Calculated properties

formula	symmetry	case	functional	highest power factor over relaxation time (300 K) [×10¹⁰ W/(m K² s)]	highest power factor over relaxation time (600 K) [×10¹⁰ W/(m K² s)]	highest power factor over relaxation time (900 K) [×10¹⁰ W/(m K² s)]
BaLaGaO4	P212121	holes	HSE06 + SOC	10	17	19
Na2Sn(C2O4)2	C2/c	electrons	HSE06 + SOC	7.7	10	11
LaBi5O9	Cm	electrons	r2SCAN + SOC	6.1	14	21
SrSnF4	P4/nmm	electrons	HSE06 + SOC	13	25	37